Task: estimate the PBEsol on HSE06 geometries result for chlorine substituting for oxygen adjacent to fluorine substituting for oxygen in monoclinic zirconia (charge -1, spin 1/2, on the O site with 3 Zr at a mean 2.09 Å and the O site with 3 Zr at a mean 2.09 Å, about C1 symmetry, nucleus: Zr with 6 O at 2.09 to 2.37 Å and 1 Cl at 2.49 Å, with the most spin) (remark: hardly checked against measurements for such a metal; this charge is never the stable one; the orbital term is left out, and may be large; the isotropic part lacks core polarization).
Answer: axial ⁹¹Zr hyperfine coupling b (A∥ = a + 2b) -8.55 MHz